Simulation summary

InAl2BP4 (P3m1, no. 156), (11-20) slab, 3.8-Å-thick slab
functional: PBEsol+D3
ionization potential (IP): 5.2 eV

ordered Hg0.5Zn0.5Se0.5S0.5 (P3m1, no. 156)
functional: Stillinger-Weber (force field)
shear modulus (VRH average): 25.44 GPa
modulus of elasticity (Hill average): 67.89 GPa
elastic tensor component C11: 98.91 GPa
elastic tensor component C12: 52.60 GPa
elastic tensor component C13: 49.21 GPa
elastic tensor component C33: 116.7 GPa